Simulation summary

1. hydroxylated anatase TiO2(001), with 4.7 terminal OH per nm², I atom (in I2Ti; bonded to Ti; accepting an H bond from O; one of 2 alike) of the adsorbed product of the step O-H* + O-TiI3* → (O)2TiI2* + HI (earlier: TiI4 binds at O-H and loses I as HI), coverage 0.78 per nm²: PBEsol ΔSCF on r2SCAN+rVV10 geometries (remark: its lab check passed, but had no case like this; the real surface's full reconstruction is left out; the product may have lower forms) I 3d5/2 core-level binding energy (CLBE, from the surface's pre-adsorption vacuum level, aligned to one measured peak) 625.09 eV
2. (0001) surface of ruthenium with every fcc hollow occupied by one hydrogen atom, I atom (in a molecule with no bond to the surface; bonded to Hf; one of 4 alike) of intact adsorbed HfI4, areal coverage of 0.99 per square nanometer: RPBE ΔSCF on r2SCAN+rVV10 geometries (remark: its lab check passed, but had no case like this; a charge-transfer final state, so the main line may lie higher) binding energy of the I 3d5/2 photoemission line (zero at the Fermi level, calibrated using one measured line) 620.12 eV
3. fluorinated (-111) surface of monoclinic HfO2 with 18.3 F atoms per nm², I atom (bonded to Hf; one of 3 alike) of intact adsorbed HfI4, areal coverage of 0.76 per square nanometer: r2SCAN ΔSCF on r2SCAN+rVV10 geometries (remark: its lab check passed, but had no case like this; the surface is metastable, as it has a lower form; at best metastable, as a reacted form is lower; a bond of the surface opens) I 3d5/2 core-level binding energy (CLBE, from the surface's pre-adsorption vacuum level, aligned to one measured peak) 625.14 eV
4. Si(100)-(2×1), with one Cl on each dimer atom, I atom (bonded to Si of the surface) of reacted TiI4 (split into ClI3Ti (with Cl from the slab, with no bond to the surface) and I (on Si)), coverage 0.85 per nm²: PBEsol ΔSCF on r2SCAN+rVV10 geometries (remark: its lab check passed, but had no case like this; other products may be lower) I 3d5/2 core-level binding energy (CLBE, from the surface's pre-adsorption vacuum level, aligned to one measured peak) 624.95 eV
5. adsorbate-free Co (0001) facet, I atom (bonded to Si, and to 2 Co of the surface; one of 2 alike) of intact adsorbed SiH2I2, areal coverage of 1.19 per square nanometer: r2SCAN ΔSCF on r2SCAN+rVV10 geometries (remark: its lab check passed, but had no case like this; at best metastable, as a reacted form is lower) binding energy of the I 3d5/2 photoemission line (zero at the Fermi level, calibrated using one measured line) 620.74 eV